| Compound | Symmetry | Theory | Remark | Mean atomic volume [Å³ per atom] |
|---|---|---|---|---|
| Au1 In6 La6 Ni1 Pt4 | P-62m | PET-OMat-S (machine-learned potential) | - | 24.3 |
| TaNiPdAu intermetallic | F222 | SevenNet-0 (machine-learned potential) | doubtful: it relaxed to a cell whose proportions differ from the given one's by over 8% | 15.2 |
| Al2 In3 P4 Sb1 | R3m | HSE06 | - | 25.3 |
| As2 In3 P1 | P-3m1 | r²SCAN | - | 22.2 |
| Sr4Ru2CoNiSi4 | I-42m | r²SCAN-L | - | 24.0 |
| B3 C1 Mo4 Ta2 | Amm2 | TM | - | 11.6 |
| Br1 Cl1 O2 Pb2 Sr1 | P-1 | rev-vdW-DF2 | - | 25.1 |
| ordered ZnS0.8Te0.2 | I-4 | Stillinger-Weber (force field) | - | 21.6 |
| zinc tantalum niobium nitride (Zn2Ta3NbN8) | R-3m | LDA | - | 11.4 |
| Ag8Sn intermetallic | I4/mmm | r²SCAN | - | 18.0 |
| Ge1 Se3 Sn2 Te1 | Cm | r²SCAN | - | 27.3 |
| In1 Sb1 Te2 | R-3m | PBEsol | - | 30.8 |